Formula, Theory, Remark, Result
amorphous Se45Te30Ge25, r2SCAN+rVV10, a learned potential made the glass, density 4.644 g/cm³; Young's modulus 16.204 GPa; mean coordination 2.510; mean bond length 2.485 Å; formation energy -0.095 eV/atom
amorphous Zr63Si31Hf6 oxide, r2SCAN+rVV10, a learned potential made the glass, density 4.62 g/cm³
amorphous In2O3-HfO2-Al2O3 (molar ratio 45.6:40:14.4), r2SCAN+rVV10, a learned potential made the glass, density 6.91 g/cm³
amorphous Ge42Sb27Te31, r2SCAN+rVV10, a learned potential made the glass, density 5.67 g/cm³